DFT results

Formula; Symmetry; Theory; Result
Li5NbO5; C2/m; DFT-r2SCAN; "density 3.21 g/cm³; energy above competing phases 35 meV/atom; cohesive energy 5.02 eV/atom"
BaY2ZnO5; Pnma; r2SCAN+rVV10; "density 6.21 g/cm³; energy above competing phases -2 meV/atom; cohesive energy 6.21 eV/atom"
ordered BeTe0.75Se0.25; P-4m2; DFT-HSE06; net magnetic moment 0.0 μB/atom
Ag2PbS3; P21/c; DFT-HSE06; calculated band gap 0.4 eV